Computed values

DFT-HSE06 predicts that cubic BiSnAg4 in F-43m has a density of states within about 0.4 eV of the Fermi level of 0.300 states/eV per atom.
SevenNet-0 (machine-learned potential) gives MgZn3S2TeSe in Pm a volume of 24.0 Å³/atom.
DFT (LDA) gives the monoclinic Pd4PtTa2(100) surface in C2/m (film 4.4 angstroms in thickness) a work function of 4.60 eV.
DFT-r2SCAN predicts that a (10-10)-oriented film of ZnAgHf (≈13-Å-thick layer with the outermost Ag substituted by Au, indices in the ordered crystal's lattice basis) has a computed band gap of 0.00 eV.